Calculated properties

SCAN gives Ag₂ThBr₆ in P3̄1m an electron effective mass m* of 0.40 m_e. PBEsol gives AlGa₃TiO₈ in Cm (under 5 GPa pressure) a lowest zone-centre optic mode frequency (negative when imaginary) of 72.56 1/cm, a one-third of the trace of the high-frequency dielectric tensor of 4.277 and a n∞ (orientational average) of 2.068. r2SCAN-L gives Mg₅SSe₄ in Immm an average volume per atom of 19.6 Å³ per atom. r2SCAN gives Cu₂InGaS₄ in I4̄ (+1.8% [001]/[110] shear strain) (remark: without LO-TO splitting) a highest phonon wavenumber at q = 0 (without LO–TO splitting) of 341 1/cm.